First-principles data

rocksalt CaS; LDA; electron band mass: 0.41 m0